At the HSE level, 4% biaxially tensile-strained free-standing ML 2H-WSe2 containing one P_Se defect (remark: a lower bound, as the guest's own compounds aren't counted; not checked against measurements) shows a neutral formation energy, W-rich, with P from black P of 0.54 eV and a neutral formation energy, Se-rich, with P from black P of 1.45 eV.

According to rev-vdW-DF2, Zn on S's site in free-standing monolayer 2H-WS2 (remark: not checked against measurements) has a formation energy in the neutral charge state with hcp Zn and α-S as references of 3.98 eV.

At the r2SCAN+rVV10 level, silicon substituting for germanium in a free-standing black-phosphorus-like puckered GeSe monolayer (remark: a lower bound, as the guest's own compounds aren't counted; not checked against measurements) shows a neutral dopant formation energy in Ge-rich conditions with diamond-structure Si as the dopant reference of 0.49 eV and a neutral dopant formation energy in Se-rich conditions with diamond-structure Si as the dopant reference of 0.32 eV.

At the HSE level, silicon substituting for tin in a free-standing black-phosphorus-like puckered SnS monolayer (remark: the same atoms are lower as another defect; not checked against measurements) shows a formation energy when neutral (from diamond-structure Si and α-Sn) of 0.79 eV.